ωB97X-D3(BJ) gives gaseous ScH⁺ (doublet, cation of: scandium monohydride) a Sc–H distance of 1.779 Å.